crystal, space group, system, functional, remark, result
bond-breaking step MoCl5* → MoCl4* + chlorine adatom on molybdenum (110) with a preadsorbed C2H5 density of 3.6 nm⁻², -, in-plane cell area 1.12 nm², harmonic transition-state theory on RPBE//rev-vdW-DF2, "the layer rearranges into a higher form than its reference, and a lower one may exist; it may split as it lands; only an estimate, as no saddle converged; may be too fast, as any rise to the separated fragments isn't counted; further bonds break past the saddle", base-10 logarithm of the forward reaction rate constant in s⁻¹ at 200 °C 9.2; base-10 logarithm of the forward reaction rate constant in s⁻¹ at 300 °C 9.8; base-10 logarithm of the forward reaction rate constant in s⁻¹ at 400 °C 10.1
(111)-oriented CdF2 surface, -, "reaction Cd* + F* + CH4(g) → Cd(CH3)* + HF(g) at a top Cd atom (originally bonded to 7 F), surface area of 1.50 nm² per cell", ωB97M-V//r2SCAN+rVV10, not checked against measurements; a state may be metastable, ΔE_uptake of the ligand 2.13 eV
"reaction Si(OH)F2-OH + HF + H3O⁺ (Si–O cleavage, aq)", -, "explicit solvation by 3 extra waters, 1 molar etchant in preassociated form, associative channel", LC-ωPBE-D3(BJ)/SMD//B3LYP-D4, this method missed its lab check, "overall free-energy barrier ΔG‡ (25 °C, largest climb from the reactants or any earlier minimum) 52.2 kJ/mol; log10(k_Eyring/s⁻¹) per bond at 25 °C with 1 mol/L pre-associated etchant 3.6"
"hydroxylated monoclinic HfO2(-111), with 2.3 terminal OH and 2.3 bridging OH per nm²", -, "reaction O-H* + O-Hf(NEtMe)3* → (O)2Hf(NEtMe)2* + HNEtMe (later ligand exchange; following O-H* + Hf(NEtMe)4 → O-Hf(NEtMe)3* + HNEtMe; the grafted Hf is bonded to two O of the surface), 1.31 nm² cell", r2SCAN+rVV10, not checked against measurements, reaction energy to the separated products 1.58 eV; reaction energy to separated products at the most favorable site found 1.03 eV; reaction energy with products still adsorbed 0.69 eV; E_des of the gaseous product 0.89 eV
pair of neutral Be and Cs atoms in vacuum, -, "lowest state found, E_int/Vnn, with Vnn the nuclear repulsion energy", scalar-relativistic r2SCAN, not checked against measurements, screening function at r = 0.125 Å 0.395; screening function at r = 0.15 Å 0.346; screening function at r = 0.2 Å 0.271; screening function at r = 0.25 Å 0.213; screening function at r = 0.3 Å 0.169; screening function at r = 0.35 Å 0.137
α-cristobalite SiO2(101) with 4.9 single silanols per nm², -, "band of the O-H stretch of OH bonded to Si (3 modes per cell) at the reacting site before the step O-H* + SiPh(OMe)3 → O-SiPh(OMe)2* + MeOH, 1.6 nm² cell", r2SCAN+rVV10, such values missed their lab check in r2SCAN+rVV10, intensity-weighted ⟨ν̃_harm⟩ 3772 cm-1; anharmonic wavenumber ν̃_anh (Morse approximation) 3582 cm-1; harmonic band position after H → D exchange 2747 cm-1
monoclinic IGZO, No. 10, "aluminum–hafnium complex (Al_Ga–Hf_In), Ga and Zn ordered in rows, charge +1, on the In site with 6 O at 2.17 to 2.23 Å, atom: Hf with 7 O at 2.07 to 2.34 Å, part of the defect", r2SCAN ΔSCF, "such values missed their lab check, which had only other elements; the frozen core may make Hf's shifts 10 to 20% too large", "Hf 4f binding energy minus that of hafnium substituting for gallium in charge state +1 0.40 eV; initial-state component of the Hf 4f XPS chemical shift, referenced to hafnium substituting for gallium in the +1 charge state 0.47 eV; final-state screening term in ΔEB(Hf 4f) relative to Hf_Ga(q = +1) -0.07 eV"
wurtzite aluminum nitride, -, "aluminum-site titanium (Ti_Al), direction-averaged, q = +1, n_def = 1e20 cm⁻³, carrier-phonon scattering not included", r2SCAN + T-matrix and Boltzmann transport, this method missed its lab check on dopants that give free carriers, "κL (300 K, defect mass perturbation only) 259 W m⁻¹ K⁻¹"
AlH(N(CH3)2)* → Al(N(CH3)2)* + H* on the Al/Rh-terminated RhAl(110) surface, -, -, harmonic transition-state theory on optB88-vdW//rev-vdW-DF2, the same calculation in rev-vdW-DF2 missed its lab check on barriers, "base-10 logarithm of the forward reaction rate constant in s⁻¹ at 200 °C 12.9; base-10 logarithm of the forward reaction rate constant in s⁻¹ at 300 °C 13.0; base-10 logarithm of the forward reaction rate constant in s⁻¹ at 400 °C 13.0; common logarithm of the rate constant of the back reaction in s⁻¹ per site, at 300 °C and unit coverages 12.3"
the reaction NbCp(CO)3* → NbCp(CO)2* + CO* on Si-terminated NbSi2(10-12), -, -, harmonic transition-state theory on rev-vdW-DF2, "this method missed its lab check on barriers; the surface itself rearranges; the barrier may be too low, as DFT didn't follow the whole path; the barrier may be far too high, as the path may not begin at the reactant's lowest pose; an earlier saddle may be higher", base-10 logarithm of the forward reaction rate constant in s⁻¹ at 200 °C 8.9; base-10 logarithm of the forward reaction rate constant in s⁻¹ at 300 °C 9.7; base-10 logarithm of the forward reaction rate constant in s⁻¹ at 400 °C 10.2
an isolated pair of neutral Cl and Ca atoms, -, "lowest electronic state found, relative to the separate atoms", scalar-relativistic CCSD(T), "not checked against measurements; less sure, as one determinant describes the pair poorly", interatomic potential energy U(r) at r = 0.5 Å 793.9 eV
SiFI adsorbed on the Si-terminated TaSi2(10-12) surface, -, -, rev-vdW-DF2, -, shortest Si_ads–Si_surf distance 2.42 angstrom; minimum adsorbate–surface Si–Ta distance 2.50 angstrom; minimum adsorbate–surface I–Ta distance 3.05 angstrom; intramolecular F–Si bond length of the adsorbed species 1.61 angstrom; intramolecular Si–I bond length of the adsorbed species 2.61 angstrom
oxygen vacancy (V_O) in amorphous indium gallium zinc oxide with In:Ga:Zn = 4:1:1, -, "174-atom supercell, sample 3", r2SCAN + transition-state theory, a learned potential made the glass; not checked against measurements, "activation energy for defect diffusion (charge +2, 100–400 °C) 1.14 eV; base-10 logarithm of the diffusivity prefactor D0 in cm²/s in the +2 charge state, 100–400 °C -2.4"
3C-silicon carbide, No. 216, "carbon-site zinc (Zn_C), charge state +1, 3 unpaired electrons, free-carrier scattering neglected, defect concentration 1 × 10²⁰ cm⁻³", HSE06 (partly with r2SCAN force constants) + T-matrix and Boltzmann transport, "the same calculation in r2SCAN missed its lab check on dopants that give free carriers; the defect's scattering is probably a little low; leaves out scattering by the defect's spin or reorientation; may not be converged in the phonon mesh; from a small supercell, whose images affect the defect strongly", 300 K lattice thermal conductivity with phonon MFPs boundary-limited to 20 nm 29.4 W m⁻¹ K⁻¹; 300 K lattice thermal conductivity with phonon MFPs boundary-limited to 100 nm 63.0 W m⁻¹ K⁻¹; 300 K lattice thermal conductivity with phonon MFPs boundary-limited to 1000 nm 102 W m⁻¹ K⁻¹
"indium zinc oxide (amorphous, 1 In per 2 Zn)", -, "O atom (neighbours Zn at 1.98 Å (which has 4 O), Zn at 2.01 Å (4 O), In at 2.15 Å (5 O), In at 2.33 Å (4 O); 3.18 Å from the defect) at an O vacancy (charge +1; the missing O was bonded to 1 In and 3 Zn; nearest metals Zn at 1.9 Å, Zn at 2.5 Å, In at 2.5 Å, Zn at 2.7 Å and Zn at 3.0 Å)", DFT (r2SCAN), not checked against measurements; a learned potential made the glass; this form is never the stable one in HSE06, ¹⁷O isotropic hfcc -81.0 MHz; principal value of A(¹⁷O) with the smallest magnitude -63.0 MHz; principal ¹⁷O hyperfine coupling constant of intermediate magnitude -63.0 MHz; ¹⁷O hyperfine tensor eigenvalue of greatest magnitude -117 MHz
short-circuited IrO2(100)/ZrO2(001)/IrO2(100) capacitor with a polar Pca2_1 film and O-terminated electrodes, -, "8 cation planes thick, rutile IrO2 strained to fit the film, single domain, polarization counted from cubic fluorite, polarity named as it started, at the interface that the polarization points away from", r2SCAN+rVV10, "not checked against measurements; the film didn't stay uniform, so its phase and any polarization are only the starting ones; an electrode reconstructed; an interface reacted; the film reconstructed here", interlayer spacing between the last cation layer of the film and the first electrode layer 1.59 angstrom; electrode rumpling (first atomic layer) 0.64 angstrom; Bader charge per unit area of the electrode half nearer the interface -1.29 e/nm²; Bader atomic charge averaged over the film's outermost O atoms -1.12 e; z(outermost O) − z(outermost cations) in the film (z pointing outward) 1.71 angstrom
splitting of chemisorbed CH3CCH into adsorbed CH3CC and a hydrogen adatom on Al-terminated RuAl(100), -, -, harmonic transition-state theory on RPBE//rev-vdW-DF2, -, "common logarithm of the rate constant of the back reaction in s⁻¹ per site, at 300 °C and unit coverages 7.7; log10 of the fraction of gas-phase collisions with the surface that lead to reaction at 300 °C -2.9"
interstitial of S within the atomic layer of unsupported monolayer 2H-WSSe (Janus), -, -, hybrid DFT (HSE06), the same atoms are lower as another defect; such values missed their lab check, trap level Et − Ev (2+/1+) -0.42 eV; trap depth Ec − Et (2+/1+) 2.66 eV; vacuum-referenced (+2/+1) charge transition level -6.23 eV; trap level Et − Ev (1+/0) 0.40 eV; trap depth Ec − Et (1+/0) 1.84 eV; vacuum-referenced (+1/0) charge transition level -5.42 eV
the reaction CHCHCCHCH* → CHCHC* + C2H2* on Si-terminated PtSi(011) (axes b < a < c), -, -, harmonic transition-state theory on rev-vdW-DF2, this method missed its lab check on barriers; a lower minimum than the products' lies just after the saddle, "common logarithm of the rate constant of the back reaction in s⁻¹ per site, at 300 °C and unit coverages 1.2"
orthorhombic V3GeC, No. 63, "after r2SCAN structural relaxation, unit cell with a < c < b", LAK, -, mean Fermi velocity vF 3.04 ×10⁵ m/s
the reaction CH3CH2OH* → CH3CH2O* + H* on Ru(0001), -, -, harmonic transition-state theory on RPBE//rev-vdW-DF2, -, "base-10 logarithm of the forward reaction rate constant in s⁻¹ at 200 °C 6.0; base-10 logarithm of the forward reaction rate constant in s⁻¹ at 300 °C 7.2; base-10 logarithm of the forward reaction rate constant in s⁻¹ at 400 °C 8.0; common logarithm of the rate constant of the back reaction in s⁻¹ per site, at 300 °C and unit coverages 2.1; log10 of the fraction of gas-phase collisions with the surface that lead to reaction at 300 °C -9.3"
surface reaction C6H6(ads) + O(ads) → cyclo[CCHCHCHCHCH](ads) + OH(ads) on Ir(211), -, -, harmonic transition-state theory on RPBE//rev-vdW-DF2, -, "common logarithm of the rate constant of the forward reaction in s⁻¹ per site, at 200 °C and unit coverages -7.9; common logarithm of the rate constant of the forward reaction in s⁻¹ per site, at 300 °C and unit coverages -4.2; common logarithm of the rate constant of the forward reaction in s⁻¹ per site, at 400 °C and unit coverages -1.6; common logarithm of the rate constant of the back reaction in s⁻¹ per site, at 300 °C and unit coverages 1.9"
clean β-Si3N4(0001) surface, -, "surface N atom (bonded to 3 Si, and to Al of the adsorbate; level with the adsorbate-free surface's top heavy atom) beside intact adsorbed AlMe3, surface coverage 0.67 nm⁻²", r2SCAN ΔSCF on r2SCAN+rVV10 geometries, "its lab check passed, but had no case like this; the surface is metastable, as it has a lower form; at best metastable, as a reacted form is lower", N 1s core-electron binding energy (CEBE) from the adsorbate-free substrate's vacuum level on a scale anchored to one measured line 403.90 eV; XPS chemical shift of N 1s from the substrate component 1.27 eV; initial-state N 1s chemical shift referenced to the substrate signal 1.35 eV; core-hole screening contribution to the N 1s BE shift relative to the substrate signal -0.08 eV
the aqueous cleavage of the Si-N bond of Si(NH2)3-N(SiH3)2 (a cluster model of silicon nitride) by F⁻ with NH4⁺, -, "3 further explicit waters, etchant at 1 mol/L, its parts already together, an alternative to the lowest path found, associative path", LC-ωPBE-D3(BJ)/SMD//B3LYP-D4, this method missed its lab check; ωB97M-V's Si-N barriers are far below those from measured etch rates, "overall free-energy barrier ΔG‡ (25 °C, largest climb from the reactants or any earlier minimum) 87.9 kJ/mol"
gas-phase ligand exchange MoH2Cp2 + AlI3 → MoHCp2I + AlHI2, -, -, transition-state theory with Eckart tunneling on PBE0-D3(BJ)//ωB97X-D3(BJ), not checked against measurements; the pair may be trapped as a complex, log₁₀[k∞(100 °C)/(cm³ molec⁻¹ s⁻¹)] -17.7; log₁₀[k∞(200 °C)/(cm³ molec⁻¹ s⁻¹)] -17.4; log₁₀[k∞(300 °C)/(cm³ molec⁻¹ s⁻¹)] -17.2; log₁₀[k∞(400 °C)/(cm³ molec⁻¹ s⁻¹)] -17.0
"initially bare Cu(110), after adsorbing 11.2 Cl per nm²", -, 0.72 nm² cell, r2SCAN+rVV10, "a rebuilt layer, which a real surface needn't reach", "pre-modification mean Bader charge of surface Cu that becomes bonded to 1 added Cl -0.01 e; average Bader charge on surface Cu atoms with 1 added Cl, after surface modification 0.16 e; pre-modification average Cu–Cu back-bond distance (bonds that remain unbroken) at surface Cu sites that bind 1 added Cl 2.516 angstrom; mean interatomic distance along intact Cu–Cu back bonds in the modified surface, for surface Cu binding 1 added Cl 2.536 angstrom"
polar o-ZrO2 with 18.8% of the cations replaced by Lu and 4.69% of the O sites left vacant as compensation, -, "fully relaxed, one Zr26Lu6O61 special quasirandom structure (SQS), single-domain, x_1 along the long axis and x_3 along P, with P referenced to fluorite", r2SCAN+rVV10, not checked against measurements; the polar phase is strongly distorted; functionals disagree widely, "d33 piezoelectric coefficient 0.3 pm/V; piezoelectric strain coefficient d33,f of a laterally clamped film, along c -0.09 pm/V"
clean (110) facet of W, -, "reaction C6H6N* + H2 → aniline + H* at a full inhibitor layer of aniline (bound by aniline → C6H6N* + ½ H2; 2.0 per nm²), surface cell area 1.48 nm², p = 10 Pa", transition-state theory on optB88-vdW//r2SCAN+rVV10, r2SCAN+rVV10 missed its lab check on layers' densities and losses; a barrierless path may exist; the saddle covers only part of the step, "decadic logarithm of the reverse reaction rate constant, k in s⁻¹, at 250 °C 6.3; log10 of the reactive uptake coefficient at 250 °C -13.2"
wurtzite ZnO with 16.7% Cd on the cation sublattice, -, "zero external stress, random alloy modelled by one Zn40Cd8O48 SQS, no domain walls", DFT-PBEsol, "not checked against measurements; the gap is narrow, which makes responses unsure", "piezoelectric tensor element e33 1.31 C m⁻²; piezoelectric tensor element e31 -0.65 C m⁻²; piezoelectric tensor element e15 -0.51 C m⁻²; clamped-film piezoelectric coefficient e31,f -1.38 C m⁻²"
random zinc-blende Ga0.75Al0.25P alloy, -, -, DFT (r2SCAN), -, average Bader charge on Ga 0.92 e; average Bader charge on Al 2.21 e; average Bader charge on P -1.25 e
"adsorption structure of NO on bare, non-hydroxylated α-Al2O3(0001)", -, "molecular adsorbate, areal density 0.73 nm⁻²", ωB97M-V//r2SCAN+rVV10, not checked against measurements, "electronic adsorption energy ΔE_ads, exothermic negative -0.45 eV"
"amorphous Si36N22C28H54 (SiCN:H, [H] = 39 at.%)", -, "reaction Si-C + HF → Si-F + H-C of one molecule with one Si-C bond, one representative site, d(Si–C) = 1.89 Å, attacked Si bound to 3 N + 1 C, leaving C to 2 H + 2 Si, ∠Si–C–X = 107°, 110°, 115°", r2SCAN on r2SCAN+rVV10 geometries, not checked against measurements; the glass is a bond-switching model, energy of the unreacted molecule adjacent to the bond vs. the isolated molecule and guest-free glass -0.26 eV